Calculated properties

trigonal Au5CuSn6 (#164), neutral vacant Au site (site 3 of 3), periodic cell with 36 atoms by PW91 (remark: doubtful) → mean density of states in a window of roughly ±0.4 eV centred on EF 0.349 states/eV per atom
eta-Zr4Pd2O by RPBE (remark: doubtful) → mean density of states in a window of roughly ±0.4 eV centred on EF 0.977 states/eV per atom
rhombohedral ordered Ge0.125Si0.875 (#146), neutral Si-on-Ge antisite defect, periodic cell with 32 atoms by MS2 → mean density of states in a window of roughly ±0.4 eV centred on EF 0.066 states/eV per atom
Si2GeSn (R3m), Bi substituting for Sn, 1 in 7 by GGA-PBE (remark: doubtful) → mean density of states in a window of roughly ±0.4 eV centred on EF 0.180 states/eV per atom
trigonal ordered Sn0.25Ge1.75C (#156), P dopant on a C site (site 3 of 4), dopant: P, 25% by WC → mean density of states in a window of roughly ±0.4 eV centred on EF 0.277 states/eV per atom
monoclinic ZrTiMoN3 (#6) by vdW-DF-cx → mean density of states in a window of roughly ±0.4 eV centred on EF 0.349 states/eV per atom
FeB-type hafnium monosilicide (#62), neutral Si self-interstitial, periodic cell with 32 atoms by LDA → mean density of states in a window of roughly ±0.4 eV centred on EF 0.342 states/eV per atom
VCoNiSi3 (R3m) by optB88-vdW → mean density of states in a window of roughly ±0.4 eV centred on EF 0.566 states/eV per atom